Calculated properties

crystal; symmetry; system; method; remark; result; experiment
AgBiTe2; R-3m; start: HSE06; GW (G0W0@HSE06); -; calculated Eg 0.3 eV; AgBiTe2 (rocksalt (B1), Fm-3m): band gap = 0.3 eV
orthorhombic CuScB4; Cmmm; -; DFT (PBE); -; "density 4.58 g cm⁻³; decomposition energy (negative if stable) 63 meV atom⁻¹; cohesive energy 5.81 eV atom⁻¹; D(EF) 0.38 per eV per atom"; -
trigonal TiCaNaF6; P-31c; -; r2SCAN meta-GGA; the magnetic order is undecided; total magnetic moment per atom 0.1 μB per atom; -
triclinic Mo2SnPbS6; P1; -; r2SCAN+rVV10; -; decomposition energy (negative if stable) 28 meV atom⁻¹; -